Simulation summary

Q: What does r²SCAN with HSE06 band edges give for substitutional Zr on the La site in double perovskite La$_{2}$MgGeO$_{6}$?
A: The ZPL (h⁺ capture at q = 0) is 4.96 eV, the relaxation energy E$_{rel}$ (hole capture, initial charge 0) is 1.07 eV, the mean energy of the phonons coupled to hole capture by a centre of charge 0 is 60 meV, the Huang–Rhys factor (lower bound) for hole capture in the 0 charge state is 17.7, the classical nonradiative hole-trapping barrier (defect charge 0 before capture) is 3.54 eV and the peak emission energy E$_{em}$ for hole capture at charge 0 (if radiative) is 3.89 eV.

Task: estimate the DFT-HSE06 result for F vacancy in C8H4F3N (space group P21/c) (site 4e at 0.2 0.61 0.25).
Answer: ε(+/0) − E$_{v}$ 1.39 eV, E$_{c}$ − ε(+/0) 3.37 eV, ε(0/-) − E$_{v}$ 4.31 eV and E$_{c}$ − ε(0/-) 0.46 eV

Q: What does r²SCAN with HSE06 band edges give for C vacancy in SiC (space group P3m1) (site 1c at 2/3 1/3 0.95)?
A: The 300 K emission peak width (FWHM) for capture of a VBM hole by the +1 charge state is 0.50 eV.

Task: estimate the r²SCAN+rVV10 with HSE06 band edges result for substitutional Nd on the Zn site in zinc dibromide (space group I4$_{1}$/acd) (under the most favorable growth conditions for the defect).
Answer: energy of formation for net charge +1 with the electron chemical potential at the VBM -1.06 eV, energy of formation for net charge 0 with the electron chemical potential at the VBM 2.47 eV and energy of formation for net charge -1 with the electron chemical potential at the VBM 6.39 eV

Q: What does DFT-r2SCAN give for a neutral Ba vacancy in BaNi$_{2}$Al$_{9}$ (space group P6/mmm) (under barium-rich conditions)?
A: The defect formation energy without geometry optimisation is 2.16 eV and the total moment difference (final − initial) is 0.0 μB.

Task: estimate the r²SCAN with HSE06 band edges result for a Sn-on-Cu antisite in CCdTS (space group Pmn2$_{1}$) (remark: further charges may be stable).
Answer: number of unpaired electrons in the +2 charge state 1 and number of unpaired electrons in the +1 charge state 0.00

Q: What does DFT-HSE06 give for substitutional Li on the Mg site in BaMgO$_{2}$ (space group Cmcm) (remark: further charges may be stable)?
A: The ε(0/-) − E$_{v}$ is 0.70 eV and the E$_{c}$ − ε(0/-) is 3.99 eV.

Task: estimate the DFT-r2SCAN result for a (0001) slab of InSiO$_{3}$ (space group P$\bar{3}$1m) (outermost layer In, subsurface 3 O, from the bulk band edges).
Answer: CBM depth below vacuum 2.46 eV

Q: What does DFT-HSE06 give for Ga on Al's site next to Sc on Al's site in wurtzite AlN (space group P63mc)?
A: The E$_{b}$ (energy released on pairing) for Fermi energy at the valence band edge is -0.01 eV, the E$_{b}$ (energy released on pairing) for Fermi energy at mid-gap is -0.01 eV, the E$_{b}$ (energy released on pairing) for Fermi energy at the conduction band edge is -0.01 eV and the E$_{b}$ (energy released on pairing) for neutral defects is -0.01 eV.

Task: estimate the r²SCAN with HSE06 band edges result for a Zn vacancy in ZnSnAsP (space group I2$_{1}$2$_{1}$2$_{1}$) (remark: further charges may be stable).
Answer: number of unpaired electrons in the +1 charge state 1, number of unpaired electrons in the 0 charge state 0.00 and number of unpaired electrons in the -2 charge state 0.00

Task: estimate the DFT-HSE06 result for Mg on Hf's site next to Ti on Hf's site in HfO2 (space group Pca21) (remark: Mg_Hf–Ti_Hf(-4) may not be converged).
Answer: E$_{b}$ (energy released on pairing) for Fermi energy at the conduction band edge -0.58 eV

Task: estimate the r²SCAN+rVV10 with HSE06 band edges result for substitutional O on the Te site in barium ditelluride (space group I4/mcm) (under the most favorable growth conditions for the defect).
Answer: energy of defect formation with the Fermi level at the gap centre 1.63 eV

Q: What does DFT-r2SCAN give for a (1 0 0) slab of Ca$_{3}$Sn$_{2}$O$_{7}$ (space group Cmc2$_{1}$) (outermost layer O, subsurface Ca)?
A: The outward displacement of the outermost O atoms relative to the slab centre is -0.02 Å.

Q: What does DFT-r2SCAN give for the (101) surface of SmCoGa5 (space group P4/mmm) (ending in half a plane of Sm over Ga)?
A: The scalar surface stress ½ Tr f (positive if tensile) is 1.6 N/m.

Q: What does DFT-HSE06 give for a (0 0 1) slab of BaMnO(BO$_{3}$) (space group Pnma) (outermost layer O, subsurface B, 2 O, Ba and O, from the bulk band edges)?
A: The CBM depth below vacuum is 2.22 eV.

Task: estimate the DFT-r2SCAN result for a (0 0 1) slab of BaAl$_{2}$Si$_{2}$ (space group Cmcm) (outermost layer half a layer of Ba, subsurface Si).
Answer: vacuum work function 2.83 eV

Task: estimate the DFT-r2SCAN result for a (1 1 0) slab of SrZn$_{2}$F$_{6}$ (space group C2/m) (outermost layer F, subsurface F and Zn).
Answer: outward displacement of the outermost F atoms relative to the slab centre -0.08 Å

Task: estimate the DFT-r2SCAN result for the (100) surface of FePdTeO6 (space group P42nm) (ending in O over 2 O, from the bulk band edges).
Answer: IP 7.05 eV

Q: What does DFT-r2SCAN give for a (10$\bar{1}$1) slab of Mg$_{3}$Cu$_{2}$Zn$_{2}$P$_{4}$ (space group P$\bar{3}$m1) (outermost layer Mg, subsurface Cu, P and P)?
A: The vacuum work function is 3.30 eV.

Q: What does DFT-r2SCAN give for molybdenum dissolved at low concentration in alpha-pentatantalum trisilicide (remark: it replaces Ta)?
A: The dissolution energy at saturation is 0.14 eV and the relaxation volume ΔV$_{rel}$ is -2.5 Å³ per solute atom.

Task: estimate the DFT-r2SCAN result for a defect pair of substitutional N on the O site and substitutional Si on the La site in hexagonal lanthana (remark: the host may rearrange around N_O(+1)).
Answer: E$_{b}$ (energy released on pairing) for N$_\text{O}^{+}$ + Si$_\text{La}^{+}$ → (N$_\text{O}$-Si$_\text{La}$)$^{2+}$ 0.77 eV

Q: What does DFT-r2SCAN give for a (0001) slab of CaIn$_{2}$ (space group P6$_{3}$/mmc) (outermost layer half a layer of Ca, subsurface In)?
A: The scalar surface stress ½ Tr f (positive if tensile) is 0.1 N/m.

Q: What does r²SCAN with HSE06 band edges give for an interstitial H atom in 10H-zinc sulphide (under the most favorable growth conditions for the defect)?
A: The energy of formation for net charge +1 with the electron chemical potential at the VBM is 0.40 eV, the energy of formation for net charge 0 with the electron chemical potential at the VBM is 2.96 eV and the energy of formation for net charge -1 with the electron chemical potential at the VBM is 4.68 eV.

Task: estimate the DFT-r2SCAN result for Ti4Ta2C5 (space group C2/m).
Answer: ΔH$_{f}$ -0.96 eV per atom